First-principles data

tetragonal CuPS3 (space group P4_2/mnm), uniaxial [001] strain of +1.2% / r2SCAN meta-GGA / E(ε) − E(0) 0.548 meV per atom / longitudinal stress in uniaxial tension (+) or compression (−) 0.709 GPa